Within r2SCAN shifted to the HSE06 gap, YAgSnS₃ in Pnma is found to have a refractive index n_a at 589 nm of 3.23, a RI at 589 nm (along b) of 3.13 and a refractive index for 589 nm light polarised parallel to the c-axis of 3.01.
RbNa₃Cu₂As₂ in Pm was studied in r2SCAN, where its electron effective mass equals 0.25 m_e.
Rb₂Ga₂O(OH)₆ in Aea2 was studied in r2SCAN, where its E above hull equals 0.0 meV/atom, its cohesion energy equals 3.96 eV per atom and its density ρ equals 3.38 g/cm³.
C₁₃H₁₀ClNO₂ in P1̄ was studied in r2SCAN+rVV10 shifted to the HSE06 gap, where its n_∞ equals 1.86, its ion-clamped dielectric constant equals 3.47, its real part of the complex refractive index at 589 nm equals 1.95, its Δn (long-wavelength limit) equals 0.457, its birefringence Δn at 589 nm equals 0.577 and its Abbe value equals 10.
BaFeSi4O10 in P21212 was studied in r2SCAN+U, where its mean combined spin moment of each Fe atom and the polarization it induces equals 4 Bohr magnetons.
Within r2SCAN, Y₄RhSn in C2/c is found to have a theoretical E_gap of 0.0 eV.
HfMoCu in P4/nmm was studied in r2SCAN, where its minimum Cu–Cu interatomic distance equals 2.60 Å, its minimum Mo–Mo interatomic distance equals 2.73 Å and its closest Hf–Cu contact distance equals 2.75 Å.
K₃Li₂ZnF₈ in C2/m was studied in HSE06, where its largest magnitude of the magnetisation integrated over one F-centred atomic sphere equals 0.47 Bohr magnetons.
Within r2SCAN, Rh₃Ga₄ in R3̄m is found to have a hyperbolic bandwidth of 0.00 eV and an avg. Im ε_inter for λ from 800 to 2500 nm of 23.
Ti₃Co₂Zn₃ in P6̄2m was studied in r2SCAN, where its number of 3d electrons per titanium atom in filled states equals 3.1, its barycentre of the filled part of the Ti 3d band referenced to the Fermi energy equals -1.96 eV, its number of 3d electrons per cobalt atom in filled states equals 7.9, its barycentre of the filled part of the Co 3d band referenced to the Fermi energy equals -2.21 eV, its number of 3d electrons per zinc atom in filled states equals 9.9 and its barycentre of the filled part of the Zn 3d band referenced to the Fermi energy equals -7.36 eV.
Within HSE06, KNi(SO₄)₂ in P3̄ is found to have a largest magnitude of the magnetisation integrated over one Ni-centred atomic sphere of 1.21 Bohr magnetons.
PbHgPuBr₆ in P312 was studied in r2SCAN+rVV10, where its E_form equals -1.2 eV per atom.